First-principles data

Crystal; System; Theory; Remark; Net Pt growth per cycle (200 °C) [atoms/nm²]; Net Si growth per cycle (200 °C) [atoms/nm²]
thermal PtSi ALD on PtSi(011) (Si termination, b < a < c) with PtCl₂(CO)₂ precursor followed by Si₂H₆ co-reactant; doses: 10 Pa for 2 s then 100 Pa for 10 s, with 5 s purges; a mean-field microkinetic model on RPBE//rev-vdW-DF2 (worse than guessing on published processes); "this model missed its lab check; growth from the precursor alone may be false; the model has no sink for the precursor's carbon, so any that stays limits growth; some by-products' volatility is assumed; saturation is unsure, as dense layers rebuild the surface; no growth of PtSi, with solid C favoured; that may be false, as this functional puts deposition too far uphill; not yet steady"; 0.00; 0.041